Simulation summary

Q: What does DD-RSH-CAM give for the point defect Cu_i in zircon (ZrSiO4) (remark: this charge state isn't settled)?
A: The distance from the Cu atom to its nearest neighbour, O (charge +3) is 1.88 Å, the distance from the Cu atom to its nearest neighbour, O (charge +2) is 1.85 Å, the distance from the Cu atom to its nearest neighbour, O (charge +1) is 1.95 Å, the distance from the Cu atom to its nearest neighbour, O (charge 0) is 1.95 Å, the distance from the Cu atom to its nearest neighbour, O (charge -2) is 2.06 Å and the distance from the Cu atom to its nearest neighbour, O (charge -3) is 2.09 Å.

Task: estimate the DFT-r2SCAN result for ruthenium interstitial in amorphous Ta2O5 (charge state +3, E_F at midgap, averaged over the lowest-energy site of each cell) (remark: not checked against measurements; a learned potential made the glass).
Answer: solution energy (against bulk Ru) 0.98 eV and solution energy (against a free Ru atom) -5.29 eV

Q: What does ωB97M-V//r2SCAN+rVV10 give for the reaction Ru(dmbd)(CO)2* + H2 → Ru(dmbd)(CO)2(H2) (which leaves the surface) on amorphous Al2O3 with 7.2 OH per nm², carrying the product of Ru(dmbd)(CO)3 → Ru(dmbd)(CO)2* + CO (1.11 nm² cell) (remark: not checked against measurements; one patch of a glass that a learned potential made; the slab has a lower form)?
A: The activation barrier (from the adsorbed state) is 0.73 eV, the transition-state energy (relative to the separated reactants) is 0.61 eV, the reaction energy (from the separated reactants to the adsorbed products) is 0.02 eV, the reaction energy (from the separated reactants to the separated products) is 0.82 eV and the desorption energy of the gaseous product is 0.80 eV.

Task: estimate the transition-state theory on r2SCAN+rVV10 result for (cyclopentadienyl)tris(dimethylamido)hafnium adsorbed on a full inhibitor layer of butanal (bound by butanal → C4H7O* + ½ H2; 4.0 per nm²) on clean W(110) surface (supercell area 1.48 nm², p_gas = 10 Pa) (remark: not checked against measurements; with estimated vibrations).
Answer: log10 of the equilibrium fractional coverage by the intact molecule, ignoring reactions (250 °C) -9.4

Q: What does r2SCAN+rVV10 give for Rh_3 cluster on graphene (putative global minimum, unreacted with the surface) (remark: this method missed its lab check)?
A: The binding energy per atom against isolated adatoms (positive if bound) is 1.12 eV, the energy to detach one atom as an isolated adatom is 1.95 eV, the energy per atom relative to the bulk metal is 3.27 eV and the binding energy per atom against free atoms (positive if bound) is 2.52 eV.

Q: What does HSE06 on r2SCAN geometries give for an O atom (bonded to 2 In and 1 Ga; 2.82 Å from the defect) at an O vacancy (charge 0; the missing O was bonded to 2 In and 1 Ga; nearest metals In at 1.5 Å, In at 2.0 Å, Ga at 2.9 Å, Ga at 3.2 Å and In at 3.2 Å) in low-density amorphous InGaZnO4 (5.53 g/cm³) (remark: such values missed their lab check; a learned potential made the glass)?
A: The quadrupole coupling C_Q of ¹⁷O is 4.62 MHz.

Q: What does PBEsol ΔSCF on HSE06 geometries give for an O atom (bonded to 3 Al at 1.77 to 1.88 Å; 6.0 Å into the amorphous Al2O3 from the interface) in a stack of Al2O3/Ge(001) stack (remark: atoms' shifts narrowly missed their lab check; one small model of the interface)?
A: The core-level O 1s binding-energy shift (relative to the mean line inside the amorphous Al2O3) is 0.44 eV, the initial-state part of the O 1s shift (relative to the mean line inside the amorphous Al2O3) is 0.38 eV and the final-state (screening) part of the O 1s shift (relative to the mean line inside the amorphous Al2O3) is 0.06 eV.

Q: What does DFT-r2SCAN give for Ti_Ni at the NiAl(110)/α-quartz SiO2(0001) coincidence interface with O-terminated SiO2 (areal solute density 1/1.74 nm⁻², commensurate 15:8 surface cells, θ = 30°, ε(SiO2) = 2.9%, 0.8%) (remark: not checked against measurements; an idealized interface, with no sites tried inside the SiO2; the partner has distorted)?
A: The segregation energy from a substitutional site in bulk NiAl (negative if bound) (most stable site) is -2.99 eV.

Task: estimate the ωB97X-D3(BJ) result for gaseous SbOF3⁻ (doublet, anion of: trifluorooxoantimony).
Answer: largest F-Sb-O angle 112 degrees

Q: What does optB88-vdW//r2SCAN+rVV10 give for the reaction Hf(NMe2)4 → C8H23HfN4* + H* (by C-H scission, on the surface's metal atoms; Hf(NMe2)4 = tetrakis(dimethylamido)hafnium) at a full inhibitor layer of pyridine (bound by pyridine → C5H4N* + ½ H2; 4.5 per nm²), less one molecule per cell, on TiN(100) (clean surface) (1.78 nm² periodic slab model) (remark: not checked against measurements)?
A: The reaction energy (from the separated reactants to the adsorbed products) is 1.28 eV.

Task: estimate the DFT (LDA) result for zinc blende Al0.67Sc0.33N with Ca on 8.33% of the cation sites and O on 8.33% of the anion sites (stress-free, one quasi-random Al28Sc16Ca4N44O4 cell) (remark: not checked against measurements).
Answer: energy relative to the wurtzite phase 139.7 meV per formula unit

Task: estimate the rev-vdW-DF2 result for AlH3I* → AlH2I* + H* on the Al-terminated θ-CuAl2(001) surface (remark: this method puts whole depositions too far uphill).
Answer: reaction energy (each species adsorbed separately) 0.32 eV

Task: estimate the DFT-r2SCAN result for cubic gallium arsenide (F-43m) (under equibiaxial tensile strain in the (110) plane, relaxed along the normal).
Answer: strain energy (at 12% biaxial strain) 257.4 meV/atom, strain energy (at 14% biaxial strain) 332.6 meV/atom, strain energy (at 16% biaxial strain) 411.4 meV/atom, strain energy (at 18% biaxial strain) 492.1 meV/atom and strain energy (at 20% biaxial strain) 573.1 meV/atom

Q: What does r2SCAN+rVV10 give for one triplet O2 molecule in amorphous SiN:H containing 20 at.% hydrogen (modeled as Si44N62H26) (guest in the most stable position of one cell, its centre 2.03 Å from the nearest atom of the empty glass, nearest guest–host pair O–H at 1.89 Å) (remark: not checked against measurements; the glass is a bond-switching model; the search can miss sites where the gas takes an electron or reacts)?
A: The solution energy (from the free gas, negative if bound) is 0.10 eV and the zero-point correction to the solution energy is 0.04 eV.

Q: What does DFT-HSE06 give for the point defect C_O in beta-gallium oxide (charge +1, spin 1/2, on the O site with 3 Ga at a mean 1.87 Å, about Cs symmetry, nucleus: O with 4 Ga at 1.83 to 2.10 Å, 2.72 Å from the atom with the most spin, mean of 2 alike) (remark: this charge is never the stable one)?
A: The principal ¹⁷O hyperfine value (smallest in size) is -5.81 MHz, the principal ¹⁷O hyperfine value (middle in size) is -5.97 MHz, the principal ¹⁷O hyperfine value (largest in size) is -28.4 MHz and the core-polarization part of the isotropic ¹⁷O hyperfine coupling is 6.04 MHz.

Task: estimate the r2SCAN+rVV10 result for the reaction SiH3CH3(g) + H* → SiH2CH3* + H2(g) (exchange with a surface group; the molecule's Si atom gives one of its own H atoms to the leaving group, and takes the surface's) at a surface Si atom on H-terminated Si(110) (computational cell spanning 1.25 nm^2) (remark: its k-points omit Γ, so the gap may be too wide).
Answer: highest occupied level of the slab (before the step, relative to vacuum) -5.30 eV, lowest unoccupied level of the slab (before the step, relative to vacuum) -3.23 eV and highest occupied level of the slab (after the step, with any gaseous product gone, relative to vacuum) -5.17 eV

Task: estimate the RPBE result for N at the (10-11)[1-210] symmetric tilt grain boundary in hcp Ru (GB solute coverage = 1.52 atoms nm⁻²) (remark: the same calculation in r2SCAN missed its lab check).
Answer: segregation energy from its most stable site in bulk Ru (negative if bound) (most stable site) -0.63 eV

Task: estimate the PBE0-D3(BJ)/SMD//B3LYP-D4 with 12 explicit outer waters result for [Fe(NH3)(H2O)5]³⁺(aq) ⇌ [Fe(NH3)(OH)(H2O)4]²⁺(aq) + H⁺(aq) (remark: the same calculation in ωB97M-V/SMD missed its lab check; the method's mean absolute error on like measurements is 2.2 log units).
Answer: pKa at 25 °C 0.6

Task: estimate the DFT-r2SCAN result for Mg segregated at the Σ9 (221)[1-10] symmetric tilt grain boundary in bcc Mo (1 solute atom per 0.89 nm²) (remark: this method missed its lab check).
Answer: segregation energy from a substitutional site in bulk Mo (negative if bound) (most stable site) -0.93 eV

Task: estimate the detailed balance with unit sticking on optB88-vdW//rev-vdW-DF2 result for C2H2* on Si-terminated TiSi(210) (cell axes b < c < a) (remark: the same calculation in rev-vdW-DF2 missed its lab check on binding energies).
Answer: log10 of the desorption rate constant in s⁻¹ (200 °C) -8.4, log10 of the desorption rate constant in s⁻¹ (300 °C) -4.0 and log10 of the desorption rate constant in s⁻¹ (400 °C) -0.8

Task: estimate the transition-state theory with Eckart tunneling on PW6B95-D3(BJ)//ωB97X-D3(BJ) result for gas-phase silyl group transfer between B(CH3)3 and Si2H6 producing CH3B(CH3)SiH3 and SiH3CH3 (remark: not checked against measurements).
Answer: log10 of the rate constant in cm³ molecule⁻¹ s⁻¹ (100 °C, high-pressure limit) -37.5, log10 of the rate constant in cm³ molecule⁻¹ s⁻¹ (200 °C, high-pressure limit) -32.7, log10 of the rate constant in cm³ molecule⁻¹ s⁻¹ (300 °C, high-pressure limit) -29.6 and log10 of the rate constant in cm³ molecule⁻¹ s⁻¹ (400 °C, high-pressure limit) -27.4

Task: estimate the RPBE//rev-vdW-DF2 result for RhCl(CO)(ads) on Cl-precovered Rh(111) with an Cl areal density of 3.0 × 10^14 cm⁻² (periodic surface cell of 1.01 square nanometres) (remark: the same calculation in rev-vdW-DF2 missed its lab check on clean surfaces).
Answer: formation energy (against Rh(s), CH4(g), H2O(g), HCl(g) and H2(g)) 1.27 eV and change in adsorption energy from the clean surface (positive if weaker) 0.15 eV

Q: What does HSE06 on r2SCAN geometries give for an O atom (bonded to 1 In and 3 Zn; 3.50 Å from the defect) at an O vacancy (charge 0; the missing O was bonded to 2 In and 2 Zn; nearest metals Zn at 1.6 Å, Zn at 1.7 Å, In at 1.9 Å, In at 2.6 Å and Ga at 3.4 Å) in amorphous oxide with a metal composition of In:Ga:Zn = 2:1:2 (remark: such values missed their lab check; a learned potential made the glass)?
A: The quadrupole coupling C_Q of ¹⁷O is -2.50 MHz.

Q: What does r2SCAN+rVV10//rev-vdW-DF2 give for the reaction MoF5* + SiH3* → MoF4* + SiH3F* on Si-terminated hexagonal MoSi2(10-11) (remark: the same calculation in rev-vdW-DF2 missed its lab check; the surface itself rearranges; the barrier may be too low, as DFT didn't follow the whole path)?
A: The activation barrier from the separately adsorbed reactants is 1.24 eV.